CsK3Cl4 (space group Cmmm, orthorhombic), +4.5% equibiaxial strain in (010) / r²SCAN+D4 / strain-induced change in total energy 16.58 meV per atom / average in-plane stress (tensile positive) 1.522 GPa
VPtTe4 (space group P-3m1, trigonal) / PBEsol+DMFT / maximum long-time d-shell magnetic moment in the paramagnetic phase 2.067 μ_B / max. d-shell μ_inst 2.571 μ_B
BaRuAsO6 (space group P312, trigonal) / GAM (remark: not the ground state) / atomic volume 14.8 Å3/atom
Ga3AlN3As (space group P3m1, trigonal) / mTASK / density of states within about 0.2 eV of the Fermi energy 0.072 states/eV per atom
Mg3PtAu2 (space group P4/mmm, tetragonal) / r2SCAN / e-ph resistivity at 300 K (I ∥ ab) 6.389 uOhm cm / phonon contribution to the c-axis resistivity at 300 K 7.694 uOhm cm / dimensionless electron–phonon coupling λ_el-ph 0.334 / electron mean free path at 300 K 16.21 nm
Lu3CuO6 (space group P-1) / r²SCAN+D4 / atomic volume 12.1 Å3/atom
K2SnHfTe2Se2 (space group P2/m, monoclinic) / PBEsol / K_0 33 GPa
ZnSnP2 (space group P-4m2, tetragonal), P = 8 GPa / r2SCAN / unit cell dimension a 3.889 Å / cell parameter along the c axis 5.460 Å / volumetric mass density 4.948 g/cm^3 / mean nearest-neighbour distance 2.339 Å / d_min(Sn–first shell) 2.458 Å / longest Sn bond length in the first coordination shell 2.458 Å; vs experiment: ZnSnP2 (chalcopyrite, I-42d) at ambient pressure: density 4.527 g/cm³ (X-ray)
Y2SiS (space group C2/m, monoclinic) / PBEsol / density of states within about 0.4 eV of the Fermi energy 0.253 states/eV per atom / maximum phonon frequency at Γ (simulation cell) 315.8 cm⁻¹
HfRu4Pt (space group F-43m) / SevenNet-l3i5 (machine-learned potential) / atomic volume 15.7 Å3/atom
LaAg3In2 (space group Cmmm, orthorhombic) / PBEsol / isotropic aggregate V_P 3.916 km s⁻¹ / shear sound speed (polycrystalline) 2.090 km s⁻¹ / Θ_D (elastic) 248.3 K
Y4ZrSc3P4 (space group C2/m, monoclinic) / PBEsol / ΔH_f -1.15 eV per atom
Cd6HgSe3Te4 (space group R3m, rhombohedral) / r2SCAN / unit cell dimension a 4.514 Å / cell parameter along the c axis 77.28 Å / volumetric mass density 5.926 g/cm^3 / mean nearest-neighbour distance 2.733 Å
YAgTe2 (space group P-421m, tetragonal) / PBEsol / atomic volume 28.2 Å3/atom
Ba3La (space group Pmm2, orthorhombic) / PET-OMAD-S (machine-learned potential) / atomic volume 47.9 Å3/atom
ZrMo2Si6 (space group C222, orthorhombic) / r2SCAN / calculated bandgap 0.00 eV
SrYAuSeTe2 (space group Cmcm) / r2SCAN (remark: doubtful) / m_e* 0.82 mₑ
Sr2Mg3AsP7 (space group Cm) / PBEsol / K_0 57 GPa
AgIn2SbS2 (space group I-4m2, tetragonal) / SCAN (remark: doubtful: it includes the strain energy of another functional's geometry) / ΔH_f -0.35 eV per atom
InOF (space group P21/c, monoclinic) / r2SCAN / ΔH_f -2.26 eV per atom
BaBe2P2 (space group I4/mmm, tetragonal) / PBEsol / atomic volume 17.4 Å3/atom
ScCoAl2 (space group P4/mmm, tetragonal) / PBEsol (remark: doubtful: the cell and its end members may not have kept one structure) / formation energy referenced to the Pm-3m phases of ScAl and CoAl 201.7 meV per atom
K2PdO2 (space group Cmc21, orthorhombic) / HSE06 / calculated bandgap 3.34 eV
Ag2HgSnS4 (space group I-42m) / LAK (remark: doubtful: it includes the strain energy of another functional's geometry) / ΔH_f -0.35 eV per atom